DFT results

- zircon-type gadolinium vanadate: DFT-r2SCAN (remark: doubtful) hole mass (harmonic mean over directions) 7.364 m_e
- ZnMg2S3 (P3m1): DFT-PBEsol formation energy -1.21 eV per atom
- Ir2Rh3Pt2 (C2/m): DFT-HSE06 theoretical band gap 0.00 eV
- MgMn2Hg2Te5 (Cm, #8), opposite spins on successive (010) layers: AM05 (remark: doubtful: it includes the strain energy of another functional's geometry) energy relative to the ferromagnetic start -52.07 meV per Mn atom
- CaAg2GeS3Se (P21, #4), cell parameters taken from SrAg2GeS3Se: DFT-r2SCAN hole mass (harmonic mean over directions) 0.429 m_e
- C2H6Hg2O6S2 (C2/c, #15): rVV10 lowest optical phonon at the zone centre (negative if imaginary) 28.95 cm⁻¹
- beta-cristobalite-type germanium oxide (I-42d, #122): PET-MAD-S 1.6 (machine-learned potential) elastic constant C44 22.12 GPa, Poisson's ratio (Hill average) 0.212, longitudinal speed of sound in a polycrystal 3.902 km/s, transverse speed of sound in a polycrystal 2.359 km/s, elastic Debye temperature 308.4 K; vs expt.: GeO2 (amorphous): Poisson's ratio 0.192; GeO2 (rutile, P42/mnm): longitudinal speed of sound 8.56 km/s (293 K, Hill average of single-crystal elastic constants, ultrasonic pulse), transverse speed of sound 4.9 km/s (298 K), Debye temperature 773.3 K (293 K, from elastic constants, Hill average of single-crystal elastic constants, ultrasonic pulse)
- MgZn2Se2Te (P3m1, #156): DFT-HSE06 volume 26.2 Å³ per atom
- HgSc4As4Se (R3m, #160): DFT-r2SCAN (remark: doubtful) hole mass (harmonic mean over directions) 0.652 m_e
- Mg2Pb3SSe4 (R3m): DFT-r2SCAN hole mass (harmonic mean over directions) 1.137 m_e
- Mg2Cu4SiGeS6Se2 (Cm, #8): WC electron effective mass 0.20 electron masses
- YSc2GaN4 (Cm, #8): DFT-r2SCAN mean distance from the Ga site to its 6 nearest neighbours 2.265 Å
- MoCr4In (F-43m, #216), cell parameters taken from MoCr4Al: PET-OMat-S (machine-learned potential) shear modulus (Hill average) 106.8 GPa, Young's modulus (Hill average) 282.7 GPa, elastic constant C11 393.7 GPa, elastic constant C12 202.7 GPa, elastic constant C44 115.1 GPa, Poisson's ratio (Hill average) 0.323
- RbZn2Br5 (C2): PET-MAD-S 1.6 (machine-learned potential) (remark: without LO-TO splitting) highest zone-center phonon 257 cm⁻¹
- Y3TaSe7 (Cmcm, #63): DFT-r2SCAN (remark: doubtful) hole mass (harmonic mean over directions) 0.706 m_e
- Na2Bi2O2SSe (P4mm, #99): SevenNet-l3i5+D3(BJ) (machine-learned potential) volume 18.7 Å³ per atom